Calculated properties

At the RPBE level, S at the Σ9 (221)[1-10] symmetric tilt grain boundary in fcc Ag (one solute atom per 0.76 nm²) (remark: the same calculation in r2SCAN missed its lab check) shows a segregation energy from a substitutional site in bulk Ag (negative if bound) (most stable site) of -0.34 eV.